{"compound": "MgZnO2 (Pmc21) with Ce on 3.12% of the Zn sites (6.6×10²⁰ cm⁻³)", "system": "ordered alloy, periodic array of neutral dopants, at the undoped r2SCAN lattice, no spin-orbit coupling", "method": "TASK on r2SCAN geometries", "remark": "the same calculation in HSE06 missed its lab check", "m_opt,a of the pristine host under rigid-band electron doping to the same carrier concentration [mₑ]": 0.446, "rigid-band electron optical mass along [010] of the dopant-free host at the same carrier concentration [mₑ]": 0.473, "conductivity effective mass along c (pristine host, rigid-band model, same electron density) [mₑ]": 0.458}
{"compound": "MgZnO2 (Pmc21) with Ce on 6.25% of the Mg sites (1.3×10²¹ cm⁻³)", "system": "ordered alloy, periodic array of neutral dopants, at the undoped r2SCAN lattice, no spin-orbit coupling", "method": "r²SCAN", "remark": "the same calculation in HSE06 missed its lab check; dopant states pin the Fermi level, so the carrier count is an estimate", "m_opt,a of the pristine host under rigid-band electron doping to the same carrier concentration [mₑ]": 0.479, "rigid-band electron optical mass along [010] of the dopant-free host at the same carrier concentration [mₑ]": 0.498, "conductivity effective mass along c (pristine host, rigid-band model, same electron density) [mₑ]": 0.488}
{"compound": "MgZnO2 (Pmc21) with In on 12.5% of the Zn sites (2.6×10²¹ cm⁻³)", "system": "ordered alloy, periodic array of neutral dopants, at the undoped r2SCAN lattice, no spin-orbit coupling", "method": "HSE06 on r2SCAN geometries", "remark": "this method missed its lab check", "m_opt,a of the pristine host under rigid-band electron doping to the same carrier concentration [mₑ]": 0.567, "rigid-band electron optical mass along [010] of the dopant-free host at the same carrier concentration [mₑ]": 0.584, "conductivity effective mass along c (pristine host, rigid-band model, same electron density) [mₑ]": 0.574}